Calculated properties

[LAK on r²SCAN geometries] amorphous In-Ga-Zn oxide (In:Ga:Zn = 1:3:6), O atom (bonded to 1 In, 1 Ga and 1 Zn; 2.44 Å from the defect) at an O vacancy holding two H (charge +2; as one H on metal and a hydroxyl; the missing O was bonded to 1 In, 1 Ga and 1 Zn; nearest metals Ga at 2.1 Å, Zn at 2.5 Å, In at 2.7 Å, Zn at 3.3 Å and Ga at 3.5 Å) (remark: such values missed their lab check; a learned potential made the glass): C_Q (e²qQ/h) of ¹⁷O = 4.10 MHz
[r²SCAN+rVV10//rev-vdW-DF2] decomposition of chemisorbed or physisorbed CH3OH to surface-bound CH2OH and H on Co/Si-terminated CoSi(100) (remark: not checked against measurements; the slab's lower magnetic state isn't used): reaction energy at infinite separation of the adsorbed species = 0.33 eV